formula, case, theory, remark, energy change on moving the solute from a substitutional site in bulk Mo to the segregation site [eV]
Re at the Σ17 (530)[001] STGB in bcc Mo, "solute on the Mo site 3.0 Å away from the interface plane, boundary area of 0.87 nm² per solute atom", r2SCAN, this method missed its lab check, -0.06